Calculated properties

We ran LAK on LiSc (P4/nmm, tetragonal) (2/2 SL) and found that its N(E) within ~0.4 eV of E<sub>F</sub> is 1.145 states/eV per atom.

When Ta<sub>2</sub>ZrNbSi<sub>3</sub>Ge (Pm, monoclinic) (1/1 SL) is calculated with r²SCAN, the N(E) within ~0.4 eV of E<sub>F</sub> is 0.441 states/eV per atom.

When Ge<sub>2</sub>NbSiC<sub>2</sub>Sn<sub>2</sub> (P3m1, trigonal) (1/1 SL) is calculated with r2SCAN+rVV10, the N(E) within ~0.4 eV of E<sub>F</sub> is 0.437 states/eV per atom.

When YIrAl (Imma, orthorhombic) is calculated with WC, the N(E) within ~0.4 eV of E<sub>F</sub> is 0.628 states/eV per atom.

We ran r²SCAN on Pd (remark: doubtful) and found that its N(E) within ~0.4 eV of E<sub>F</sub> is 1.621 states/eV per atom.

We ran LAK on WSiC<sub>2</sub> (P6<sub>3</sub>mc, hexagonal) and found that its N(E) within ~0.4 eV of E<sub>F</sub> is 0.336 states/eV per atom.

We ran RPBE on Co<sub>4</sub>Mn<sub>2</sub>TiSb (P4/mmm, tetragonal) (1/1 SL) and found that its N(E) within ~0.4 eV of E<sub>F</sub> is 0.386 states/eV per atom, its spin polarisation of the electronic states near the Fermi level is 38.07 % and its largest on-site spin moment is 3.404 μB.

We ran PBEsol on MnCoP<sub>4</sub> (P2/m, monoclinic) and found that its N(E) within ~0.4 eV of E<sub>F</sub> is 0.346 states/eV per atom, its spin polarisation of the electronic states near the Fermi level is -22.44 % and its largest on-site spin moment is 0.463 μB.

When W<sub>2</sub>ReMoSe<sub>8</sub> (P-6m2, hexagonal) (1/1 SL) is calculated with PBE+D3(BJ), the N(E) within ~0.4 eV of E<sub>F</sub> is 0.253 states/eV per atom, the spin polarisation of the electronic states near the Fermi level is 12.29 % and the largest on-site spin moment is 0.278 μB.

When bcc Cr is calculated with PBEsol, the N(E) within ~0.4 eV of E<sub>F</sub> is 0.730 states/eV per atom, the direction-averaged ω<sub>p</sub> is 7.293 eV and the (ρλ)_avg over directions is 5.805 10⁻¹⁶ Ω m².

When TaMoS<sub>4</sub> (Cm, monoclinic) is calculated with LDA, the N(E) within ~0.4 eV of E<sub>F</sub> is 0.499 states/eV per atom.

We ran PBE on Ta2NbCrP4 (Pmn21) (2 + 2 superlattice) and found that its N(E) within ~0.4 eV of E<sub>F</sub> is 0.388 states/eV per atom.

We ran revTPSS on HfZrTi<sub>2</sub>Si<sub>2</sub>Ge<sub>2</sub> (Pm, monoclinic) (1/1 SL) and found that its N(E) within ~0.4 eV of E<sub>F</sub> is 0.371 states/eV per atom.

We ran PBE on ZrClF (P6<sub>3</sub>/mmc, hexagonal) and found that its N(E) within ~0.4 eV of E<sub>F</sub> is 0.890 states/eV per atom.

When ZrTi<sub>2</sub>VSi<sub>4</sub> (Pmmm, orthorhombic) is calculated with RPBE, the N(E) within ~0.4 eV of E<sub>F</sub> is 0.648 states/eV per atom.

When Ni is calculated with RPBE, the N(E) within ~0.4 eV of E<sub>F</sub> is 1.499 states/eV per atom, the spin polarisation of the electronic states near the Fermi level is -71.22 % and the largest on-site spin moment is 0.639 μB. Experiment gives Ni (Fm-3m) an ordered moment of 0.6 μB (fcc, for Ni, 0 K, neutron diffraction).